* amorphous 68.6ZrO<sub>2</sub>–18.3Bi<sub>2</sub>O<sub>3</sub>–13TiO<sub>2</sub> (mol%): r2SCAN with HSE06's shift (remark: a learned potential made the glass) calculated E<sub>Tauc</sub> 3.78 eV, RI at 633 nm 2.325
* amorphous Si89Al11 oxynitride with 34% N: r2SCAN with HSE06's shift (remark: a learned potential made the glass) calculated E<sub>Tauc</sub> 5.64 eV, RI at 633 nm 1.680
* amorphous 62.5ZrO<sub>2</sub>–25La<sub>2</sub>O<sub>3</sub>–12.5HfO<sub>2</sub> (mol%): r2SCAN with HSE06's shift (remark: a learned potential made the glass) calculated E<sub>Tauc</sub> 5.21 eV, RI at 633 nm 2.117
* amorphous Si<sub>0.57</sub>Al<sub>0.3</sub>Y<sub>0.13</sub>O<sub>1.087</sub>N<sub>0.466</sub>: r2SCAN+rVV10 (remark: a learned potential made the glass) mass density 3.111 g cm⁻³, modulus of elasticity 129 GPa, mean cation coordination number 4.36, average bond distance 1.840 Å, per-atom formation energy -2.52 eV per atom
* amorphous P<sub>5</sub>Se<sub>70</sub>Te<sub>25</sub>: r2SCAN with HSE06's shift (remark: a learned potential made the glass; this method failed a lab check: Tauc gap, between like materials) calculated E<sub>Tauc</sub> 0.984 eV
* amorphous Co<sub>64</sub>Mo<sub>15</sub>B<sub>14</sub>Ge<sub>7</sub>: r2SCAN meta-GGA (remark: a learned potential made the glass) mass density 8.809 g cm⁻³, average coordination number 12.1, average bond distance 2.497 Å, per-atom formation energy 0.0843 eV per atom
* amorphous Si<sub>0.66</sub>B<sub>0.34</sub>O<sub>0.579</sub>N<sub>0.834</sub>: r2SCAN with HSE06's shift (remark: a learned potential made the glass) calculated E<sub>Tauc</sub> 4.75 eV, RI at 633 nm 1.793
* amorphous 46.7B<sub>2</sub>O<sub>3</sub>–20Y<sub>2</sub>O<sub>3</sub>–33.3SiO<sub>2</sub> (mol%): r2SCAN with HSE06's shift (remark: a learned potential made the glass) calculated E<sub>Tauc</sub> 6.75 eV, RI at 633 nm 1.656
* amorphous Ge50Si11S39: r2SCAN with HSE06's shift (remark: a learned potential made the glass; this method failed a lab check: Tauc gap, between like materials) calculated E<sub>Tauc</sub> 0.897 eV
* amorphous 93SiO<sub>2</sub>–7P<sub>2</sub>O<sub>5</sub> (mol%): r2SCAN meta-GGA (remark: a learned potential made the glass) low-frequency dielectric constant 3.94
* amorphous Si<sub>0.69</sub>Ca<sub>0.31</sub>O<sub>0.759</sub>N<sub>0.621</sub>: r2SCAN+rVV10 (remark: a learned potential made the glass) mass density 2.888 g cm⁻³, modulus of elasticity 112 GPa, mean cation coordination number 4.63, average bond distance 1.997 Å, per-atom formation energy -2.23 eV per atom
* amorphous 84.4HfO<sub>2</sub>–9.2Lu<sub>2</sub>O<sub>3</sub>–6.4Al<sub>2</sub>O<sub>3</sub> (mol%): r2SCAN+rVV10 (remark: a learned potential made the glass) mass density 8.878 g cm⁻³, modulus of elasticity 145 GPa, mean cation coordination number 6.16, average bond distance 2.105 Å, per-atom formation energy -3.69 eV per atom
* amorphous As<sub>50</sub>Sb<sub>10</sub>Sn<sub>10</sub>Te<sub>30</sub>: r2SCAN+rVV10 (remark: a learned potential made the glass) mass density 5.527 g cm⁻³, modulus of elasticity 27.0 GPa, average coordination number 2.85, average bond distance 2.693 Å, per-atom formation energy 0.0501 eV per atom
* amorphous As<sub>40</sub>Se<sub>60</sub>: r2SCAN+D3 (remark: a learned potential made the glass) ΔE<sub>form</sub> -0.0199 eV per atom
* amorphous 66.7SiO<sub>2</sub>–26.7B<sub>2</sub>O<sub>3</sub>–6.7Li<sub>2</sub>O (mol%): r2SCAN meta-GGA (remark: a learned potential made the glass) low-frequency dielectric constant 4.17
* amorphous Sb<sub>40</sub>Se<sub>38</sub>S<sub>22</sub>: r2SCAN meta-GGA (remark: a learned potential made the glass) low-frequency dielectric constant 25.8
* amorphous Hf83Lu12La5 oxide: r2SCAN+rVV10 (remark: a learned potential made the glass) mass density 9.279 g cm⁻³, modulus of elasticity 131 GPa, mean cation coordination number 6.42, average bond distance 2.146 Å, per-atom formation energy -3.75 eV per atom
* amorphous Ta50Ti38Bi12 oxide: r2SCAN+rVV10 (remark: a learned potential made the glass) mass density 6.573 g cm⁻³, modulus of elasticity 91.1 GPa, mean cation coordination number 5.62, average bond distance 1.994 Å, per-atom formation energy -2.97 eV per atom
* amorphous Ge5Te80Se15: r2SCAN with HSE06's shift (remark: a learned potential made the glass; this method failed a lab check: Tauc gap, between like materials) calculated E<sub>Tauc</sub> 0.595 eV
* amorphous Al<sub>0.53</sub>B<sub>0.39</sub>La<sub>0.08</sub>O<sub>0.673</sub>N<sub>0.551</sub>: r2SCAN+rVV10 (remark: a learned potential made the glass) mass density 3.255 g cm⁻³, modulus of elasticity 133 GPa, mean cation coordination number 4.01, average bond distance 1.831 Å, per-atom formation energy -2.17 eV per atom
* amorphous Ge<sub>28</sub>Se<sub>50</sub>Te<sub>22</sub>: r2SCAN with HSE06's shift (remark: a learned potential made the glass) RI at 1550 nm 2.887
* amorphous La50Zr50 oxynitride with 44% N: r2SCAN meta-GGA (remark: a learned potential made the glass) low-frequency dielectric constant 27.2
* amorphous 50Ta<sub>2</sub>O<sub>5</sub>–25La<sub>2</sub>O<sub>3</sub>–25Nb<sub>2</sub>O<sub>5</sub> (mol%): r2SCAN+rVV10 (remark: a learned potential made the glass) mass density 6.523 g cm⁻³, modulus of elasticity 82.3 GPa, mean cation coordination number 6.15, average bond distance 2.139 Å, per-atom formation energy -3.19 eV per atom
* amorphous H<sub>44</sub>C<sub>36</sub>O<sub>10</sub>Si<sub>10</sub> (density 2.088 g/cm³): r2SCAN+rVV10 (remark: a learned potential made the glass) modulus of elasticity 103 GPa, average bond distance 1.640 Å, per-atom formation energy -0.386 eV per atom, p 6.4 GPa
* amorphous Si<sub>0.69</sub>Ba<sub>0.31</sub>O<sub>0.676</sub>N<sub>0.676</sub>: r2SCAN with HSE06's shift (remark: a learned potential made the glass) calculated E<sub>Tauc</sub> 4.61 eV, RI at 633 nm 1.833
* amorphous Ge<sub>44</sub>Te<sub>32</sub>Se<sub>24</sub>: r2SCAN with HSE06's shift (remark: a learned potential made the glass) RI at 1550 nm 4.071
* amorphous 32.8Al<sub>2</sub>O<sub>3</sub>–29.1Y<sub>2</sub>O<sub>3</sub>–38.1SiO<sub>2</sub> (mol%): r2SCAN meta-GGA (remark: a learned potential made the glass) ΔE<sub>form</sub> -3.333 eV per atom
* amorphous Sb23Ge17Se40S20: r2SCAN with HSE06's shift (remark: a learned potential made the glass; this method failed a lab check: Tauc gap, between like materials) calculated E<sub>Tauc</sub> 1.47 eV
* amorphous As<sub>40</sub>Se<sub>35</sub>Te<sub>25</sub>: r2SCAN with HSE06's shift (remark: a learned potential made the glass; this method failed a lab check: Tauc gap, between like materials) calculated E<sub>Tauc</sub> 1.08 eV
* amorphous 76Ta<sub>2</sub>O<sub>5</sub>–24Nb<sub>2</sub>O<sub>5</sub> (mol%): r2SCAN with HSE06's shift (remark: a learned potential made the glass) calculated E<sub>Tauc</sub> 4.30 eV
* amorphous 85.1TiO<sub>2</sub>–6.4Nb<sub>2</sub>O<sub>5</sub>–8.5PbO (mol%): r2SCAN with HSE06's shift (remark: a learned potential made the glass) calculated E<sub>Tauc</sub> 3.92 eV, RI at 633 nm 2.397
* amorphous Si<sub>23</sub>Ag<sub>20</sub>S<sub>57</sub>: r2SCAN+rVV10 (remark: a learned potential made the glass) mass density 3.494 g cm⁻³, modulus of elasticity 30.7 GPa, average coordination number 3.42, average bond distance 2.364 Å, per-atom formation energy -0.460 eV per atom